Calculations on one impact of a neutral 25 eV Ar atom on rearranged form of amorphous Si3N4 with F and NH (incident along the normal, on a line that passes 0.33 Å from H 1.0 Å below the top and 0.78 Å from N 1.8 Å below the top, slab at 0 K) with r2SCAN molecular dynamics (remark: the total energy wasn't well conserved; one trajectory, not a mean; a learned potential made the glass) yield a maximum recoil energy Er,max of Si slab atoms of 1.90 eV, a maximum recoil energy Er,max of N slab atoms of 5.47 eV, a maximum recoil energy Er,max of F slab atoms of 1.63 eV and a maximum recoil energy Er,max of H slab atoms of 3.04 eV.